Computed values

compound, system, functional, remark, activation energy of the reverse reaction [eV]
Si(111) covered by 1 ML Cl (one per top Si atom), "etch step (*Si)2SiCl2 + F2(g) → (*Si)SiCl2F + *SiF (F2 breaking the Si-Si back bond; once the site has reacted with 1 Cl2), 1.15 nm² supercell", rev-vdW-DF2//r2SCAN+rVV10, r2SCAN+rVV10 missed its lab check on barriers; a lower path may exist; a structure isn't fully relaxed; an adsorbed atom starts beneath the surface; includes the strain of a crowded layer; other bonds change too, 7.48